Ag at the Σ3 (111)[1-10] symmetric tilt grain boundary (coherent twin) in fcc Rh, substituting for Rh, 1.33 solute atoms per nm² by LAK + Landauer transport (remark: the same calculation in r2SCAN missed its lab check on pure metals' clean boundaries; may not be converged) => additional specific resistance due to the solute 0.0592 fΩ m², ASR (area-specific resistance) 0.126 fΩ m², mean probability of electron backscattering at the interface 22.1 %, Landauer–Büttiker conductance per unit area 1.745 ×10¹⁵ S/m²
third transition state in the aqueous cleavage of the Ta-O bond of TaO(OH)2-OTaO(OH)2 (a cluster model of Ta2O5) by oxalic acid, 3 further explicit waters, etchant at 1 mol/L, a path on which the metal first binds the new group; at this point: 2 H transfers by B3LYP-D4/C-PCM => d(Ta–O) for the bond to the leaving group 2.006 Å, imaginary frequency magnitude 688 1/cm
bare Ge(100)-p(2×2) surface with asymmetric dimers, one impact of a neutral 50 eV Ar atom, θ_i = 0°, b = 0.78 Å from Ge at −3.0 Å and 1.28 Å from Ge at −4.4 Å relative to the top, T_slab = 0 K by r2SCAN molecular dynamics (remark: not checked against measurements; not converged with the k-mesh; one trajectory, not a mean) => broken-bond count in the slab among the atoms that remain, after relaxation 18, number of new bonds in the slab between the atoms that remain, after relaxing 24
product complex for the gas-phase ligand-exchange reaction RuF5 + Al(CH3)2Cl → RuClF4 + Al(CH3)2F, on the quartet potential energy surface by r2SCAN-D4//ωB97X-D3(BJ) (remark: not checked against measurements) => 298 K enthalpy referenced to the isolated reactants -194.5 kJ/mol